First-principles data

Q: What does r²SCAN+rVV10 give for a Cl atom (bonded to Ta, and to 2 Mo of the surface; one of 2 alike) of intact adsorbed TaCl5 on bare Mo(110) (coverage 0.89 per nm²) (remark: at best metastable, as a reacted form is lower)?
A: The length of the Cl–Ta bond is 2.53 Å, the min. Cl-Mo bond length (to surface) is 2.56 Å, the maximum Cl–Mo bond distance to the substrate is 2.75 Å and the height h above the top non-H atom of the adsorbate-free slab is 2.3 Å.

Q: What does r²SCAN+rVV10 give for a Cl atom (bonded to Ta; accepting an H bond from N; one of 4 alike) of intact adsorbed TaCl5 on β-Si3N4(0001) with 6.0 NH2 and 6.0 NH per nm² (coverage 0.67 per nm²) (remark: a bond of the surface opens)?
A: The length of the Cl–Ta bond is 2.37 Å, the acceptor···H separation in the H bond accepted from N–H is 2.47 Å and the height h above the top non-H atom of the adsorbate-free slab is 2.0 Å.

Task: estimate the r²SCAN+rVV10 result for a Cl atom (bonded to Ta) of intact adsorbed TaCl5 on bare Ru(0001) (coverage 0.99 per nm²).
Answer: length of the Cl–Ta bond 2.36 Å and height h above the top non-H atom of the adsorbate-free slab 4.5 Å